DFT results

Task: estimate the HSE03 result for a (11-20)-oriented surface of TaMo2C (P63/mmc) (7.5 Å thick film).
Answer: calculated VBM–CBM gap 0.00 eV

Task: estimate the r²SCAN result for Si_Ge in Zr4AuGe (P4/mcc) (sublattice concentration 1/4).
Answer: unit cell dimension a 6.704 angstrom, length of lattice vector c 5.491 angstrom, doped-site bond distance d_avg, averaged over the 10 nearest neighbours 2.811 angstrom and relative change in volume per atom -0.435 %